Computed values

| Formula | Space group | Case | Theory | Remark | Result |
|---|---|---|---|---|---|
| WMo₂ | P-3m1, trigonal | - | DFT-PBEsol | - | lattice constant a 4.435 Å; lattice constant c 2.720 Å |
| SnO₂ | - | nanosheet | DFT-PBE | - | lattice constant a 3.219 Å; height between the outermost atoms 2.018 Å |
| Mg3HgZn2O6 | P1 | - | DFT-PBEsol | - | lattice constant a 3.296 Å; lattice constant b 5.299 Å; lattice constant c 8.868 Å; density 5.458 g/cm³; mean distance to the nearest neighbour 1.987 Å; mean distance from Hg to its 4 nearest neighbours 2.243 Å |
| InGa₃TeSe₃ | P1, triclinic | substitutional Si on the Ga site (site 5 of 6), site fraction 1/12 | PBE+D3(BJ) | - | lattice constant a 3.927 Å; lattice constant b 6.787 Å; lattice constant c 16.60 Å; mean distance from the doped site to its 4 nearest neighbours 2.412 Å; change in volume per atom -0.374 % |
| SrSnF4 | R-3m | H substituting for F (next to 3 Sn and 1 Sr), 1 in 16 | DFT-PBEsol | - | lattice constant a 4.069 Å; lattice constant c 20.11 Å; mean distance from the doped site to its 4 nearest neighbours 2.445 Å; change in volume per atom -0.116 % |
| Pb₂Sn₄Se₃Te₃ | P2/m, monoclinic | substitutional In on the Sn site (site 2 of 2), site fraction 1/8 | DFT-r2SCAN | doubtful: the cells may differ in a second way, such as a distortion that only some of them made, so their differences needn't come from the stated change | lattice constant a 7.608 Å; lattice constant b 4.384 Å; lattice constant c 11.02 Å; mean distance from the doped site to its 6 nearest neighbours 3.112 Å; change in volume per atom 0.410 % |
| HfTiSiGe | Pmmm | - | DFT-PBEsol | - | lattice constant a 3.746 Å; lattice constant b 3.799 Å; lattice constant c 4.580 Å |
| Ba2LaTaO6 | R-3 | N substituting for O, 16.7% N | DFT-PBE | - | lattice constant a 6.198 Å; lattice constant c 15.08 Å; mean distance from the doped site to its nearest neighbour 2.065 Å; change in volume per atom 1.815 % |